First-principles data

When TaTi2W3 (No. 123) is calculated with DFT (PBEsol), the formation energy from the elements is 0.02 eV/atom.

We ran HSE06 hybrid DFT on SrZrNi2 (P4/mmm) and found that its bulk modulus B0 is 72 GPa.

When CdSnPSb (I212121) (on the lattice of CdSnAsSb) is calculated with DFT-LDA, the calculated VBM–CBM gap is 0.00 eV.

We ran PBEsol+DMFT on Ti2Rh4Ni2B (I4/mmm) and found that its largest paramagnetic-state d-shell local moment at long times is 0.133 Bohr magnetons, its instantaneous d-shell moment (maximum over sites) is 1.554 Bohr magnetons and its mass enhancement factor is 1.343.